| Crystal | Symmetry | Case | Theory | Remark | Result |
|---|---|---|---|---|---|
| NiCo4Fe3B4 | No. 35 | silver replacing iron (next to 4 B, 8 Co, 1 Fe and 2 Ni), 1 in 9 | r2SCAN+rVV10 | doubtful: it includes the strain energy of another functional's geometry | energy of substitution 2.75 eV |
| Sn2IrRhCa | No. 129 | - | HLE17 | - | electronic density of states near the Fermi level (within about 0.4 eV) 0.531 states/eV per atom |